DFT results

atomic O adsorbed on Mo(110) precovered with 4.6 O per nm², 1.75 nm² cell
functional: RPBE//rev-vdW-DF2
remark: the same calculation in rev-vdW-DF2 missed its lab check on clean surfaces; the clean surface's cell may differ in width
weakening of adsorption relative to the clean surface (positive if weaker): 0.21 eV

Ni(CO)$_4$(ads) on (Al,Ni)-terminated NiAl(110) with CH$_3$(ads) already present at 5.3 nm⁻², simulation cell of 0.94 nm² in the surface plane
functional: r²SCAN+rVV10//rev-vdW-DF2
remark: the same calculation in rev-vdW-DF2 missed its lab check on clean surfaces; the layer rearranges into a lower form than its reference; it binds differently on the clean surface
weakening of adsorption relative to the clean surface (positive if weaker): 0.28 eV

Ir(MeCp)(chd) adsorbed on Ir(111) precovered with 5.6 CO per nm², 1.61 nm² cell, chd: 1,3-cyclohexadiene
functional: RPBE//rev-vdW-DF2
remark: the same calculation in rev-vdW-DF2 missed its lab check on clean surfaces; includes a transfer of charge that depends on the cell, and is probably overstated; it binds differently on the clean surface
weakening of adsorption relative to the clean surface (positive if weaker): 0.21 eV

atomic H adsorbed on Ru(0001) precovered with 1.3 dmpd per nm², 1.59 nm² cell, dmpd: 2,4-dimethylpentadienyl
functional: r²SCAN+rVV10//rev-vdW-DF2
remark: the same calculation in rev-vdW-DF2 missed its lab check on clean surfaces; the clean surface's cell may differ in width
weakening of adsorption relative to the clean surface (positive if weaker): 0.06 eV

RhCl(PF3)2 on C2H5/Rh(111) at a precoverage of 5.1 C2H5/nm², simulation cell of 1.57 nm² in the surface plane
functional: RPBE//rev-vdW-DF2
remark: the same calculation in rev-vdW-DF2 missed its lab check on clean surfaces; it may split as it lands
weakening of adsorption relative to the clean surface (positive if weaker): 2.53 eV

Cu(acac) adsorbed on Al-terminated θ-CuAl2(001) precovered with 10.9 O per nm², 1.83 nm² cell, acac: acetylacetonate
functional: rev-vdW-DF2
remark: this method missed its lab check on clean surfaces; the surface itself rearranges; a bond is so stretched that an adsorbate may be little more than its pieces; the layer rearranges into a higher form than its reference, and a lower one may exist; an adsorbed state may be short-lived; the layer has a lower arrangement that the search missed; the clean surface's cell may differ in width
weakening of adsorption relative to the clean surface (positive if weaker): 0.21 eV